Computed values

GGA-PBEsol predicts that the (110) surface of Li4C2PN3 (Amm2) (8.0 Å film) has a mean NN distance of 1.590 Å, a slab thickness between the outermost nuclei of 6.646 Å and a shortest nearest-neighbor distance of 1.218 Å.
GGA-PBE predicts that the (11-20) facet of AlCu (R-3m, No. 166) (8.3 Å thick film) has a mean NN distance of 2.569 Å, a slab thickness between the outermost nuclei of 7.108 Å and a shortest nearest-neighbor distance of 2.489 Å.
DFT-LDA gives the (11-20) facet of Ge2SiC (R3m, No. 160) (5.3 Å thick film) a mean NN distance of 1.999 Å, a slab thickness between the outermost nuclei of 4.532 Å and a shortest nearest-neighbor distance of 1.518 Å.
GGA-PBEsol predicts that the (11-20) facet of Si5CGe4 (R3m, No. 160) (3.8 Å thick film) has a mean NN distance of 2.200 Å, a slab thickness between the outermost nuclei of 2.746 Å and a shortest nearest-neighbor distance of 1.827 Å.
r²SCAN+D3(BJ) predicts that a two-dimensional structure of Janus SnSSe (P3m1, No. 156) (2L) has a mean NN distance of 2.627 Å, a thickness excluding van der Waals radii of 9.143 Å and an average layer-to-layer distance of 6.103 Å.
GGA-PBEsol predicts that the (10-10) facet of Ga3Sc2AlN6 (P31m, No. 157) (14.8 Å thick film) has a mean NN distance of 1.929 Å, a slab thickness between the outermost nuclei of 13.43 Å and a shortest nearest-neighbor distance of 1.858 Å.
GGA-PBEsol gives the (10-10) facet of wurtzite lithium bromide (7.2 Å thick film) a mean NN distance of 2.444 Å, a slab thickness between the outermost nuclei of 5.074 Å and a shortest nearest-neighbor distance of 2.412 Å.
GGA-PBE predicts that the (110) surface of SnS2 (Pa-3) (4.5 Å film) has a mean NN distance of 2.317 Å, a slab thickness between the outermost nuclei of 4.045 Å and a shortest nearest-neighbor distance of 2.063 Å.
GGA-PBE predicts that the (11-20) facet of 3R-silver aluminium oxide (4.4 Å thick film) has a mean NN distance of 1.889 Å, a slab thickness between the outermost nuclei of 3.109 Å and a shortest nearest-neighbor distance of 1.775 Å.
r2SCAN meta-GGA predicts that the (100) facet of orthorhombic perovskite calcium ruthenium trioxide (11.1 Å thick film) has a mean NN distance of 2.016 Å, a slab thickness between the outermost nuclei of 10.25 Å and a shortest nearest-neighbor distance of 1.829 Å.
GGA-PBEsol gives the (010) surface of ZrTiSiGe (P21/m) (5.6 Å film) a mean NN distance of 2.535 Å, a slab thickness between the outermost nuclei of 4.021 Å and a shortest nearest-neighbor distance of 2.449 Å.
GGA-PBE gives the (10-10) facet of LaPtIn (P-62m, No. 189) (13.4 Å thick film) a mean NN distance of 2.919 Å, a slab thickness between the outermost nuclei of 11.82 Å and a shortest nearest-neighbor distance of 2.803 Å.
GGA-PBE predicts that the (11-20) facet of Mg2SSe (P3m1, No. 156) (8.3 Å thick film) has a mean NN distance of 2.451 Å, a slab thickness between the outermost nuclei of 6.793 Å and a shortest nearest-neighbor distance of 2.369 Å.
GGA-PBE predicts that the (110) facet of AuCdSb (F-43m, No. 216) (7.1 Å thick film) has a mean NN distance of 2.804 Å, a slab thickness between the outermost nuclei of 5.137 Å and a shortest nearest-neighbor distance of 2.734 Å.
GGA-PBEsol gives the (11-20) surface of ZrTiN2 (P-6m2) (6.1 Å film) a mean NN distance of 2.035 Å, a slab thickness between the outermost nuclei of 4.691 Å and a shortest nearest-neighbor distance of 1.962 Å.
GGA-PBE gives the (11-20) facet of CdMnTe2 (P-3m1, No. 164) (4.2 Å thick film) a mean NN distance of 2.875 Å, a slab thickness between the outermost nuclei of 2.898 Å and a shortest nearest-neighbor distance of 2.844 Å.
GGA-PBE gives a thin (100)-oriented layer of MgZnF4 (~13 Å thick ({110} of the parent tetragonal lattice), outermost F replaced by Cl) a mean NN distance of 2.059 Å, a thickness excluding van der Waals radii of 13.95 Å and a first-neighbor distance from a substitutional site to the film's host atoms of 2.348 Å.
GGA-PBEsol gives a thin (100)-oriented layer of NbWSi4 (~8 Å thick ({001} of the parent tetragonal lattice), outermost Si replaced by Ge) a mean NN distance of 2.609 Å, a thickness excluding van der Waals radii of 6.744 Å and a first-neighbor distance from a substitutional site to the film's host atoms of 2.641 Å.
PBE+D3(BJ) gives a sheet of As2Te3 (C2/m) (2 layers) a mean NN distance of 2.741 Å, a thickness excluding van der Waals radii of 13.27 Å and an average layer-to-layer distance of 7.050 Å.
GGA-PBE predicts that the (100) facet of WMoSi4 (C2/m, No. 12) (15.7 Å thick film) has a mean NN distance of 2.576 Å, a slab thickness between the outermost nuclei of 14.25 Å and a shortest nearest-neighbor distance of 2.527 Å.
GGA-PBE predicts that the (001) facet of CrGeTe2 (Pnnm, No. 58) (8.2 Å thick film) has a mean NN distance of 2.755 Å, a slab thickness between the outermost nuclei of 6.577 Å and a shortest nearest-neighbor distance of 2.733 Å.
GGA-PBEsol predicts that a thin (100)-oriented layer of ThCu2Ge2 (≈8-Å-thick layer with the outermost Cu substituted by Au, indices in the ordered crystal's lattice basis) has a mean NN distance of 2.591 Å, a thickness excluding van der Waals radii of 6.732 Å and a first-neighbor distance from a substitutional site to the film's host atoms of 2.538 Å.
GGA-PBE predicts that the (100) surface of MgW (Cmmm) (10.1 Å film) has a mean NN distance of 2.692 Å, a slab thickness between the outermost nuclei of 8.816 Å and a shortest nearest-neighbor distance of 2.579 Å.
DFT-LDA predicts that the (11-20) facet of GaAl2P3 (P3m1, No. 156) (9.6 Å thick film) has a mean NN distance of 2.322 Å, a slab thickness between the outermost nuclei of 8.049 Å and a shortest nearest-neighbor distance of 2.293 Å.
GGA-PBEsol predicts that the (010) facet of Zn2SSe (Pmc21, No. 26) (20.2 Å thick film) has a mean NN distance of 2.343 Å, a slab thickness between the outermost nuclei of 18.32 Å and a shortest nearest-neighbor distance of 2.303 Å.
GGA-PBE gives a thin (101)-oriented layer of PdPt (roughly 11 Å in thickness, a {111} face of the cubic parent, outermost palladium substituted with gold) a mean NN distance of 2.756 Å, a thickness excluding van der Waals radii of 9.578 Å and a first-neighbor distance from a substitutional site to the film's host atoms of 2.793 Å.
GGA-PBE gives the (001) facet of D0a Cu3Al (9.0 Å thick film) a mean NN distance of 2.556 Å, a slab thickness between the outermost nuclei of 7.351 Å and a shortest nearest-neighbor distance of 2.543 Å.
GGA-PBEsol gives the (11-20) facet of CdZnO2 (P3m1, No. 156) (6.8 Å thick film) a mean NN distance of 1.960 Å, a slab thickness between the outermost nuclei of 5.408 Å and a shortest nearest-neighbor distance of 1.860 Å.
GGA-PBEsol predicts that the (0001) surface of corundum-type In2O3 (R-3c) (4.9 Å film) has a mean NN distance of 2.032 Å, a slab thickness between the outermost nuclei of 3.123 Å and a shortest nearest-neighbor distance of 2.000 Å.
GGA-PBE predicts that a two-dimensional structure of Pb3GeSSe2Te has a mean NN distance of 2.749 Å, a thickness excluding van der Waals radii of 3.141 Å, a lattice constant a of 4.326 Å, a b of 8.702 Å, an average distance from Pb to its 5 nearest neighbors of 3.064 Å and an average distance from Ge to its 5 nearest neighbors of 2.867 Å.
GGA-PBEsol predicts that the (100) facet of RuCoSi2 (P21, No. 4) (9.1 Å thick film) has a mean NN distance of 2.298 Å, a slab thickness between the outermost nuclei of 7.933 Å and a shortest nearest-neighbor distance of 2.279 Å.
r2SCAN meta-GGA predicts that the (10-10) facet of wurtzite aluminium arsenide (P63mc, No. 186) (7.0 Å thick film) has a mean NN distance of 2.396 Å, a slab thickness between the outermost nuclei of 5.096 Å and a shortest nearest-neighbor distance of 2.355 Å.